DFT results

Crystal, Space group, Theory, Magnitude of the largest Co magnetic moment within atomic spheres [μB]
Zr2CoCuSn2, "P3m1, #156", HSE06, 1.68